Computed values

With r²SCAN+rVV10, we obtain for K2Ac2US6 in C2/m an average Bader volume of K of 22.4 Å³, an average Bader volume of Ac of 25.3 Å³, an average Bader volume of U of 20.0 Å³ and an average Bader volume of S of 37.1 Å³.

Calculations on AlEu<sub>2</sub>H<sub>7</sub> in C2/c, No. 15 with r2SCAN yield an average Bader volume of Eu of 19.5 Å³, an average Bader volume of Al of 4.4 Å³ and an average Bader volume of H of 9.7 Å³.